First-principles data

With r²SCAN+U, we obtain for CaMnP2O7 (calcium manganese pyrophosphate) (space group No. 2) a Mn 3d PDOS per atom integrated over occupied states of 5.2, a centre of gravity of the occupied Mn 3d states with respect to the top of the valence band of -1.85 eV, a P 3p PDOS per atom integrated over occupied states of 1.1, a centre of gravity of the occupied P 3p states with respect to the top of the valence band of -6.16 eV, an O 2p PDOS per atom integrated over occupied states of 5.1 and a centre of gravity of the occupied O 2p states with respect to the top of the valence band of -3.82 eV.

With r²SCAN+rVV10, we obtain for CsZnGaAs2 (space group C2/m) a Ga 4p PDOS per atom integrated over occupied states of 1.9, an As 4s PDOS per atom integrated over occupied states of 1.6, a centre of gravity of the occupied As 4s states with respect to the top of the valence band of -10.57 eV, an As 4p PDOS per atom integrated over occupied states of 4.2 and a centre of gravity of the occupied As 4p states with respect to the top of the valence band of -2.56 eV.

With DFT (r2SCAN), we obtain for Bi3SbO7 (space group No. 2) a Sb 5p PDOS per atom integrated over occupied states of 1.1, a centre of gravity of the occupied Sb 5p states with respect to the top of the valence band of -4.96 eV, an O 2p PDOS per atom integrated over occupied states of 5.0 and a centre of gravity of the occupied O 2p states with respect to the top of the valence band of -2.71 eV.

With DFT (r2SCAN), we obtain for EuMnSbF (space group No. 129) a Eu 5d PDOS per atom integrated over occupied states of 1.1, a centre of gravity of the occupied Eu 5d states with respect to the top of the valence band of -5.25 eV, a Eu 4f PDOS per atom integrated over occupied states of 6.9, a centre of gravity of the occupied Eu 4f states with respect to the top of the valence band of -0.12 eV, a Mn 3d PDOS per atom integrated over occupied states of 5.5 and a centre of gravity of the occupied Mn 3d states with respect to the top of the valence band of -3.73 eV.

Calculations on Li2GaAlSi2O8·2H2O (space group No. 4) with DFT (r2SCAN) yield a H 1s PDOS per atom integrated over occupied states of 0.4, a centre of gravity of the occupied H 1s states with respect to the top of the valence band of -6.62 eV, a Si 3p PDOS per atom integrated over occupied states of 0.9, a centre of gravity of the occupied Si 3p states with respect to the top of the valence band of -3.72 eV, an O 2p PDOS per atom integrated over occupied states of 5.1 and a centre of gravity of the occupied O 2p states with respect to the top of the valence band of -2.40 eV.

Calculations on Mg2HfZr (space group P21/m) with DFT (r2SCAN) yield a Hf 5d PDOS per atom integrated over occupied states of 3.1, a band center ε_5d − E_F of occupied Hf states of -1.52 eV, a Zr 4d PDOS per atom integrated over occupied states of 3.2 and a band center ε_4d − E_F of occupied Zr states of -1.50 eV.

With r²SCAN+U, we obtain for Ca2BiMnO6 (space group No. 36) a Bi 6s PDOS per atom integrated over occupied states of 1.7, a centre of gravity of the occupied Bi 6s states with respect to the top of the valence band of -8.21 eV, a Bi 6p PDOS per atom integrated over occupied states of 1.4, a centre of gravity of the occupied Bi 6p states with respect to the top of the valence band of -3.45 eV, a Mn 3d PDOS per atom integrated over occupied states of 4.8 and a centre of gravity of the occupied Mn 3d states with respect to the top of the valence band of -4.52 eV.

With DFT (r2SCAN), we obtain for V8Cr2Mn (space group No. 12) a V 3d PDOS per atom integrated over occupied states of 4.0, a band center ε_3d − E_F of occupied V states of -1.53 eV, a Cr 3d PDOS per atom integrated over occupied states of 5.2, a band center ε_3d − E_F of occupied Cr states of -1.69 eV, a Mn 3d PDOS per atom integrated over occupied states of 6.0 and a band center ε_3d − E_F of occupied Mn states of -1.73 eV.

Calculations on CoGe2 (cobalt digermanide) (space group No. 58) with DFT (r2SCAN) yield a Co 3d PDOS per atom integrated over occupied states of 7.9, a band center ε_3d − E_F of occupied Co states of -2.35 eV, a Ge 4s PDOS per atom integrated over occupied states of 1.5, a band center ε_4s − E_F of occupied Ge states of -8.60 eV, a Ge 4p PDOS per atom integrated over occupied states of 2.6 and a band center ε_4p − E_F of occupied Ge states of -3.88 eV.

With DFT (r2SCAN), we obtain for Mg2In (space group No. 62) an In 5s PDOS per atom integrated over occupied states of 1.6, a band center ε_5s − E_F of occupied In states of -5.59 eV, an In 5p PDOS per atom integrated over occupied states of 3.3 and a band center ε_5p − E_F of occupied In states of -2.66 eV.

With DFT (r2SCAN), we obtain for IrPSe (space group No. 14) an Ir 5d PDOS per atom integrated over occupied states of 7.9, a centre of gravity of the occupied Ir 5d states with respect to the top of the valence band of -3.25 eV, a P 3p PDOS per atom integrated over occupied states of 3.3, a centre of gravity of the occupied P 3p states with respect to the top of the valence band of -4.45 eV, a Se 4p PDOS per atom integrated over occupied states of 4.3 and a centre of gravity of the occupied Se 4p states with respect to the top of the valence band of -4.33 eV.

Calculations on Sn4O(PO4)2 (space group P21/c) with DFT (r2SCAN) yield a Sn 5s PDOS per atom integrated over occupied states of 1.7, a centre of gravity of the occupied Sn 5s states with respect to the top of the valence band of -3.78 eV, a Sn 5p PDOS per atom integrated over occupied states of 1.1, a centre of gravity of the occupied Sn 5p states with respect to the top of the valence band of -3.46 eV, a P 3p PDOS per atom integrated over occupied states of 1.1 and a centre of gravity of the occupied P 3p states with respect to the top of the valence band of -6.30 eV.